[DFT-HSE06] Al₅GaP₅As (space group #8), -1% biaxial strain in the (001) plane: calculated band gap Eg = 2.05 eV
[DFT-HSE06] TiMgBaSe₄ (space group #125): calculated band gap Eg = 2.86 eV
[DFT (LDA)] CuPtTiMg (space group #216), on the lattice of MgTiPtPd: calculated band gap Eg = 0.00 eV
[OFR2] W₂SiC (space group #44): calculated band gap Eg = 0.00 eV
[DFT-HSE06] LaSH (space group #187): calculated band gap Eg = 2.88 eV
[TASK] Zn3S2Te (space group P63mc): calculated band gap Eg = 1.65 eV
[DD-RSH-CAM+SOC] zircon-type LuPO4 (space group I41/amd), at 4 GPa: calculated band gap Eg = 10.39 eV [measured: LuPO4 (I41/amd) at ambient pressure: band gap = 8.3 eV]
[r2SCAN0] anatase-type SnO2 (space group I41/amd): calculated band gap Eg = 4.51 eV [measured: SnO2 (phase not stated): band gap = 3.5 eV (before swift heavy ion irradiation)]
[HISS] Al₂Zn₂MgO₆ (space group #160): calculated band gap Eg = 5.07 eV
[mTASK] InAuZr (space group #216): calculated band gap Eg = 0.76 eV
[DFT-HSE06] TiLa₂SrO₆ (space group #148): calculated band gap Eg = 4.80 eV
[GW (G₀W₀@r2SCAN)] Cd₂CaRb₂Te₄ (space group #12): calculated band gap Eg = 2.65 eV